[r²SCAN] CdPt2Si2 (C2/m), on the lattice of MgPt2Si2: average nearest-neighbor distance = 2.494 Å, average Cd-site bond length (18 nearest neighbors) = 3.221 Å
[TM] MnFePtGa (F-43m): heat of formation = -0.34 eV atom⁻¹
[r²SCAN] Rh5Co (P4/mmm), at 6 GPa (remark: doubtful): V/N = 13.1 Å³ per atom
[HSEsol] Cs2NbO3F (I4mm): computed bandgap energy = 2.84 eV
[vdW-DF2] TaWVC3 (R3): heat of formation = -0.13 eV atom⁻¹
[HSE] In3GaAl2Sb6 (P3m1): computed minimum direct energy gap = 0.427 eV
[HSE] SrAsH (P21/m), -0.8% biaxial strain in the (010) plane: V/N = 22.2 Å³ per atom
[MS-B86bl] TaRh (P4/mmm): density of states within about 0.4 eV of the Fermi energy = 0.751 states/eV per atom